Computed values

With PET-OMAD-S (machine-learned potential), we obtain for BaSe₂Ta in No. 187 a lowest optical phonon at the zone centre (negative if imaginary) of -33.80 cm⁻¹. Calculations on tetragonal perovskite SZO with DFT-HSE06 yield a calculated band gap of 5.16 eV.